Calculated properties

Formula	Space group	Case	Theory	Peak power factor with holes at 600 K for 10 fs [μW/(cm K²)]	Peak power factor with holes at 600 K for 10 fs along the best axis [μW/(cm K²)]	Ratio of the best axis's peak power factor with holes at 600 K to the worst axis's at that doping
CsCdBr2Cl	P4/mmm	temperature: 600, bands: hse06, doping: 21	Boltzmann transport at a constant relaxation time (r²SCAN's bands fitted to HSE06's, with spin-orbit coupling)	34.0	46.3	4.1
ZnGaAlSiN<sub>4</sub>	I-4, no. 82	temperature: 600, bands: hse06, doping: 21	Boltzmann transport at a constant relaxation time (r²SCAN's bands fitted to HSE06's, with spin-orbit coupling)	64.2	68.7	1.2